zincblende SiGe (110) surface, H-capped slab of thickness 15.8 Å by PBE → distance between the film's outermost nuclei other than H 13.82 Å, shortest distance between two atoms other than H 2.409 Å